crystal	space group	functional	result
Cl4Sr	No. 2	HSE06	computed band-gap energy 4.5 eV
Nb2Co3Al	P63/mmc	MACE-MPA-0 (machine-learned potential)	compression modulus 199 GPa